Computed values

Within DFT (r2SCAN), a (21-30)-oriented hexagonal Ti2Zr surface (space group P6/mmm) is found to have a γ_surf of 2.0 J m⁻².
a (001)-oriented tetragonal N5Ti8 surface (space group P-4m2) was studied in DFT (r2SCAN), where its γ_surf equals 1.8 J m⁻².
Within DFT (r2SCAN), a (104)-oriented tetragonal Ge2Rh2Sm surface (space group I4/mmm) is found to have a γ_surf of 1.4 J m⁻².
Within DFT (r2SCAN), a (10-11)-oriented 6H-BaO3Tc surface (remark: may be polar) is found to have a γ_surf of 1.3 J m⁻².
Within DFT (r2SCAN), a (221)-oriented cubic InPtTi6 surface (space group Pm-3) is found to have a γ_surf of 2.0 J m⁻².
The (001) surface of C4N4Te (space group P212121) was studied in r2SCAN+rVV10, where its γ_surf equals 0.1 J m⁻².
a (20-21)-oriented hexagonal Al2MnSi surface (space group P63/mmc) was studied in DFT (r2SCAN), where its γ_surf equals 1.5 J m⁻².
a (01-12)-oriented 3R-CuFeO2 surface was studied in r2SCAN+U, where its γ_surf equals 0.8 J m⁻².
a (110)-oriented tetragonal AlFe8 surface (space group I4/mmm) was studied in DFT (r2SCAN), where its γ_surf equals 2.3 J m⁻².
a (011)-oriented monoclinic LaNiO6RuSr surface (space group Pc) was studied in DFT (r2SCAN) (remark: may be polar), where its γ_surf equals 1.3 J m⁻².
Within r2SCAN+rVV10, a (001)-oriented orthorhombic BiF6La surface (space group Amm2) is found to have a γ_surf of 0.7 J m⁻².
The (132) surface of Fe4O5 (space group Cmcm) was studied in DFT (r2SCAN), where its γ_surf equals 1.1 J m⁻².
a (210)-oriented orthorhombic CN2OSr2 surface (space group Pnma) was studied in DFT (r2SCAN), where its γ_surf equals 0.6 J m⁻².
Within DFT (r2SCAN), a (101)-oriented tetragonal Ga4ScTi2 surface (space group I4/mmm) is found to have a γ_surf of 1.5 J m⁻².
Within DFT (r2SCAN), a (0001)-oriented α-N2SZr2 surface is found to have a γ_surf of 1.1 J m⁻².
Within DFT (r2SCAN), a (10-11)-oriented trigonal Fe4MnTi surface (space group P-3m1) is found to have a γ_surf of 2.1 J m⁻².
a (011)-oriented orthorhombic As2Se5 surface (space group Fdd2) was studied in DFT (r2SCAN) (remark: perhaps lowered by a distortion), where its γ_surf equals 0.2 J m⁻².
Within r2SCAN+D4, a (001)-oriented triclinic Br4P2 surface (space group P-1) is found to have a γ_surf of 0.1 J m⁻².
Within DFT (r2SCAN), a (0001)-oriented trigonal Cl2Sr2Te surface (space group P-3m1) is found to have a γ_surf of 0.2 J m⁻².
The (100) surface of Sr3BiN (space group Pm-3m) was studied in DFT (r2SCAN) (remark: may be polar), where its γ_surf equals 0.8 J m⁻².
Within DFT (r2SCAN), the (11-1) surface of LiPH2Se2 (space group C2/m) is found to have a γ_surf of 0.1 J m⁻².
Within DFT (r2SCAN), a (011)-oriented orthorhombic Co2MgNi2Y surface (space group Imm2) is found to have a γ_surf of 1.7 J m⁻².
a (112)-oriented tetragonal Ba2CaO6W surface (space group I4/m) was studied in DFT (r2SCAN), where its γ_surf equals 1.1 J m⁻².
Within r2SCAN+rVV10, a (10-10)-oriented w-AlN surface is found to have a γ_surf of 2.6 J m⁻².
Within DFT (r2SCAN), a (110)-oriented η-carbide-type Co3NW3 surface is found to have a γ_surf of 3.0 J m⁻².
a (001)-oriented monoclinic Cu2HgS3SiTe surface (space group Cm) was studied in DFT (r2SCAN), where its γ_surf equals 0.3 J m⁻².
a (210)-oriented cubic GeSe surface was studied in DFT (r2SCAN) (remark: perhaps lowered by a distortion), where its γ_surf equals 0.2 J m⁻².
a (110)-oriented tetragonal BeMgP4Si2 surface (space group I-4) was studied in DFT (r2SCAN), where its γ_surf equals 1.0 J m⁻².
Within DFT (r2SCAN), the (100) surface of Na2LiAlH6 (space group Fm-3m) is found to have a γ_surf of 0.5 J m⁻².
Within r2SCAN+U, the (100) face of spiroffite (Mn2O8Te3) is found to have a γ_surf of 0.5 J m⁻².
Within DFT (r2SCAN), a (131)-oriented ZrGa2-type Al2Ti surface is found to have a γ_surf of 1.6 J m⁻².
Within DFT (r2SCAN), a (100)-oriented cubic Al5O12Sc3 surface (space group Ia-3d) (remark: may be polar) is found to have a γ_surf of 2.6 J m⁻².